When monoclinic TiTa2Nb4 (C2/m) is calculated with DFT (PBEsol), the density of states within about 0.2 eV of the Fermi energy is 1.470 states/eV per atom.